Formula  Symmetry  System  Method  Formation energy per atom [eV per atom]  experiment
zirconium iridium boride (Zr2Ir6B)  Fm-3m  -  DFT-PBEsol  -0.82  -
rubidium potassium manganese fluoride (Rb3K2Mn3F12)  P2  -  r2SCAN+U  -3.01  -
Ag2ReCl6  R-3  -  r2SCAN+rVV10  -0.83  -
Sr2GeTcO6  P63/mmc  -  DFT-r2SCAN  -2.39  -
Ce2Mn9Fe8  R-3m  -  DFT-r2SCAN  0.12  -
barium lanthanum copper oxide (BaLaCu4O8)  I-4  -  DFT-r2SCAN  -1.62  -
aluminum tantalum oxide (AlTaO4)  P2/c  -  DFT-PBE  -2.90  -
TaOCl2  C2/m  -  DFT-PBE  -1.89  TaOCl2 (phase not stated): formation enthalpy -188 kcal/mol
Ba3La4O9  R3  -  DFT-r2SCAN  -3.29  -
potassium nickel selenide (K2NiSe2)  Immm  -  r2SCAN+rVV10  -0.97  -
cesium bismuth tungsten oxide (CsBiW2O8)  P-3  -  DFT-r2SCAN  -2.13  -
yttrium cobalt boride (YCo3B2)  P6/mmm  spin-restricted  DFT-r2SCAN  -0.39  -
cesium selenide (Cs2Se)  P63/mmc  -  rev-vdW-DF2  -1.12  -
platinum telluride (Pt2Te3)  R-3m  -  r2SCAN+rVV10  -0.41  -
BaMgS2O8  C2/m  -  DFT-PBE  -2.08  -
magnesium titanium hydride (MgTi2H6)  Immm  -  DFT-r2SCAN  -0.42  -
magnesium selenide (MgSe)  P4332  -  r2SCAN+rVV10  -0.96  MgSe (phase not stated): formation enthalpy -272.9 kJ/mol
sodium lithium chromium oxide (NaLiCrO4)  I-4  -  DFT-PBE  -2.00  -
rubidium iridium fluoride (RbIrF6)  R-3  -  DFT-r2SCAN  -2.15  -
CuMgMn3Ti3O12  P1  -  DFT-r2SCAN  -2.58  -
ordered K0.25Na0.75Si  Cc  -  DFT-r2SCAN  -0.07  -
ordered Sr0.5Ca1.5Si  I-42d  -  DFT-r2SCAN  -0.51  -
lutetium fluoride (LuF2)  Fm-3m  -  DFT-r2SCAN  -3.38  -
lanthanum ruthenium boride (LaRu2B6)  Immm  -  DFT-PBE  -0.42  -
ruthenium bismuth iodide (RuBi4I2)  I4/m  -  r2SCAN+rVV10  -0.22  -
CuY2Te3Cl  P3m1  -  DFT-r2SCAN  -1.44  -
calcium protactinium nitride (Ca2PaN2)  P-3m1  -  vdW-DF-cx  -1.25  -
thallium manganese rhodium selenide (TlMnRhSe3)  P63mc  -  DFT-r2SCAN  -0.62  -
magnesium nickel oxide (MgNi3O4)  Pm-3m  -  DFT-r2SCAN  -1.64  -
thorium manganese iron silicide (ThMn2Fe2Si4)  P4mm  -  DFT-r2SCAN  -0.42  -
SrCO3  R3m  -  DFT-r2SCAN  -2.43  SrCO3 (Pnma): formation enthalpy -1220.1 kJ/mol (298 K)
tungsten rhenium carbide (W3ReC3)  P3m1  -  r2SCAN+rVV10  -0.14  -